Simulation summary

Within PBEsol, Ti₅TaIn₄(101) surface (space group #123) (11.7 Å thick film) is found to have an E_surf of 1.75 J/m^2.
Within SCAN+rVV10, Ca₂LaIr(010) surface (space group #62) (9.6 Å thick film) (remark: doubtful: it includes the strain energy of another functional's geometry) is found to have an E_surf of 0.66 J/m^2.
Within LDA, KInS(001) surface (space group #63) (6.0 Å thick film) (remark: doubtful: it includes the strain energy of another functional's geometry) is found to have an E_surf of 0.33 J/m^2.
TaW₅(110) surface (space group #12) (6.0 Å thick film) was studied in HSE06 (remark: doubtful: it includes the strain energy of another functional's geometry), where its E_surf equals 4.22 J/m^2.
Within mBEEF, LaNiGe(100) surface (space group #129) (4.2 Å thick film) (remark: doubtful: it includes the strain energy of another functional's geometry) is found to have an E_surf of 1.01 J/m^2.
Within r²SCAN, the (10-10) surface of LaNiAl4Ge2 (space group R-3m) (3.6 Å film) is found to have an E_surf of 1.45 J/m^2.
Within WC, BaNbRhAs₂(100) surface (space group #119) (6.1 Å thick film) (remark: doubtful: it includes the strain energy of another functional's geometry) is found to have an E_surf of 1.38 J/m^2.
Within PBEsol, InGa₂As₃(110) surface (space group #20) (11.0 Å thick film) is found to have an E_surf of 0.81 J/m^2.